At the DFT-r2SCAN level, orthorhombic Y3SeS2 in No. 71 (remark: doubtful: it includes the strain energy of another functional's geometry) shows a mixing energy relative to YS and YSe in the Fm-3m structure of 8.552 meV per atom.